{"compound": "C", "space_group": "Fd-3m", "system": "Li on C's site, charge +1, spin 1, about C3v symmetry, nucleus: C with 3 C at 1.47 to 1.52 Å and 1 Li at 1.73 Å, with the most spin, mean of 3 alike", "method": "HSE06", "remark": "may be spin-contaminated", "A_iso(¹³C) [MHz]": 42.3, "anisotropic ¹³C HFC A_aniso (A∥ = A_iso + 2A_aniso) [MHz]": 31.2, "site spin magnetisation (Voronoi-cell integration) [electrons]": 0.503, "Ns↑ − Ns↓ in the atom's PAW sphere [electrons]": 0.023, "p-projected spin magnetization within the atom's PAW sphere [electrons]": 0.335}
{"compound": "4H-silicon carbide", "space_group": "P6_3mc", "system": "Pt_i center, 4H polytype, charge +1, spin 1/2, about C1 symmetry, nucleus: C with 4 Si at 1.88 to 1.90 Å, 2.99 Å from the atom with the most spin", "method": "PBEsol on HSE06 geometries", "A_iso(¹³C) [MHz]": 20.3, "anisotropic ¹³C HFC A_aniso (A∥ = A_iso + 2A_aniso) [MHz]": 3.69, "site spin magnetisation (Voronoi-cell integration) [electrons]": 0.037}